| formula | case | theory | remark | result |
|---|---|---|---|---|
| cyclo[CH2CH2CHCHCH]* on Ni/Si-terminated NiSi(111) | - | rev-vdW-DF2 | this method missed its lab check | formation energy ΔE_f with respect to gaseous CH4 and H2 3.09 eV |
| Li + Ar system (two neutral atoms in free space) | head-on impact, CM-frame energies, lowest electronic state obtained | scalar-relativistic ωB97M-V | not checked against measurements | classical turning point at 1 eV 1.842 angstrom; classical turning point at 3 eV 1.548 angstrom; classical turning point at 10 eV 1.246 angstrom; classical turning point at 30 eV 0.960 angstrom; classical turning point at 100 eV 0.624 angstrom; classical turning point at 300 eV 0.4128 angstrom |
| SiCl3N(C(CH3)(NCH3))(CH3) adsorbed on Ni-terminated δ-Ni2Si(100) (axes b < a < c) | - | rev-vdW-DF2 | a lower, chelated state may have been missed; some starts fell apart, so it may be short-lived | smallest bond length between N of the adsorbate and Ni of the surface 1.98 angstrom; smallest bond length between Cl of the adsorbate and Ni of the surface 2.36 angstrom; maximum C–N bond distance in the adsorbate 1.48 angstrom; intra-adsorbate C–C bond length 1.50 angstrom; adsorbate N–Si bond length 1.73 angstrom; maximum Si–Cl bond distance in the adsorbate 2.08 angstrom |
| a-Ga2O3 | one He atom | r²SCAN on r²SCAN+rVV10 geometries | not checked against measurements; a learned potential made the glass | E_sol (most stable site, vs. free gas, < 0 if bound, median of 5 cells) 0.17 eV |
| gaseous Pt(OH)⁺ | triplet, cation of: hydroxoplatinum | ωB97X-D3(BJ) | - | ω_1 (harmonic, 3 modes in ascending order) 711 cm⁻¹; ω_2 (harmonic, 3 modes in ascending order) 902 cm⁻¹; ω_3 (harmonic, 3 modes in ascending order) 3683 cm⁻¹ |
| BuSH adsorbed on bare monoclinic WO3(001) | coverage 0.92 × 10¹⁴ cm⁻², molecular state | r²SCAN+rVV10 | not checked against measurements | adsorption energy (negative if bound) -1.25 eV |
| Ta in place of one Ir atom 0.6 Å below the Si-terminated IrSi(011) surface | axes b < a < c | rev-vdW-DF2 | - | Ta height above the topmost atoms of the clean surface -0.25 angstrom; Δr(Ta) relative to the lattice site 0.35 angstrom; closest tantalum–silicon contact distance 2.52 angstrom; closest tantalum–iridium contact distance 2.58 angstrom; Bader net atomic charge Q(Ta) 1.09 e; greatest distance moved by a host atom 0.29 angstrom |
| the gas-phase reaction WF6 + Si(NH2)3 → WF5 + SiF(NH2)3 | second reactant: a molecular model of a K centre, which is a threefold Si with an unpaired electron; surface modeled: silicon nitride | ωB97X-D3(BJ) | - | q_W (Hirshfeld, product 1) 0.94 e; newly formed Si–F bond distance in product 2 1.61 angstrom; Mayer bond order of the new Si-F bond in the second product 1.09; partial atomic charge of silicon in the second product (Hirshfeld method) 0.50 e |